Simulation summary

Crystal	System	Functional	Remark	Change in specific resistance relative to the clean grain boundary [fΩ m²]	Area-normalized resistance [fΩ m²]	Mean electron reflectivity [%]	Landauer conductance divided by cross-sectional area [×10¹⁵ S/m²]
S at the Σ5 (210)[001] symmetric tilt grain boundary in bcc Mo	substituting for Mo, 1.13 solute atoms per nm²	r2SCAN + Landauer transport	this method missed its lab check on pure metals' clean boundaries; may not be converged	0.019	0.964	53.9	0.5588
Ru in fcc Cu (at the Σ3 (112)[1-10] STGB)	substituting for Cu, 3.19 solute atoms per nm²	r2SCAN + Landauer transport	this method missed its lab check on pure metals' clean boundaries; may not be converged	0.476	0.581	39.5	0.6809
Ag on the Si site at the (110) twin boundary in MnP-type NiSi	2.94 solute atoms per nm²	r2SCAN + Landauer transport	this method missed its lab check on pure metals' clean boundaries; may not be converged	0.66	1.83	52.5	0.2871
W at a (11-21)[1-100] STGB in hcp Ru	substituting for Ru, 1.19 solute atoms per nm²	LAK + Landauer transport	the same calculation in r2SCAN missed its lab check on pure metals' clean boundaries; may not be converged	0.042	0.440	40.8	0.9285
substitutional Sn on Ni sites at the Σ3 (112)[1-10] STGB in CsCl-structured NiAl	2.49 solute atoms per nm²	LAK + Landauer transport	the same calculation in r2SCAN missed its lab check on pure metals' clean boundaries; the solute changed the boundary's structure; may not be converged	0.143	0.449	31.9	0.7117
substitutional Mo on Ru sites at the Σ3 (112)[1-10] STGB in CsCl-structured RuAl	1.15 solute atoms per nm²	PBEsol + Landauer transport	the same calculation in r2SCAN missed its lab check on pure metals' clean boundaries; may not be converged	0.15	0.772	51.3	0.6648
Mn substituting for Al at the (211) twin boundary in θ-CuAl2	1.36 solute atoms per nm²	PBEsol + Landauer transport	the same calculation in r2SCAN missed its lab check on pure metals' clean boundaries; may include another fault beside the boundary; what a magnetic solute adds depends strongly on the functional; may not be converged	0.127	0.994	49.5	0.4983
B impurity at the bcc W Σ9 (114)[1-10] symmetric tilt GB	interstitial, 1.17 solute atoms per nm²	PBEsol + spin-orbit coupling + Landauer transport	the same calculation in r2SCAN missed its lab check on pure metals' clean boundaries; may not be converged	-0.030	1.57	55.9	0.3563
B in fcc Ir (at the Σ3 (112)[1-10] STGB)	interstitial, 1.38 solute atoms per nm²	PBEsol + Landauer transport	the same calculation in r2SCAN missed its lab check on pure metals' clean boundaries; may not be converged	-0.033	0.530	51.6	0.9736